First-principles data

Calculations on ZrCu5/Si (111) with r2SCAN with HSE06 band edges (remark: this method failed its lab check) yield an Ec − EF at the interface of 0.37 eV and an EF − Ev at the interface of 0.74 eV.
Calculations on Ga in place of Si at the interface of C49-TiSi2(010) on Si(001) (1.69×10¹⁴ per cm²) with HSE06 (remark: a nearly equal site gives another shift; the contact is strongly strained; an idealized interface; the same calculation in r2SCAN failed its lab check) yield an energy on the substitutional site in the interior of Si relative to the main interface site of 1.17 eV, a relative energy (Si site in the 3rd Si atomic layer vs. main interface site) of 0.57 eV, a substitutional impurity energy in the first atomic plane of silicon, referenced to the principal interfacial site of 0.00 eV, a ΔE (Si-substitutional, 1st atomic layer of C49-TiSi2, vs. main interface site) of 0.11 eV and a segregation-profile energy at the Si site in the bulk-like region of C49-TiSi2, zero at the main interface site of 0.42 eV.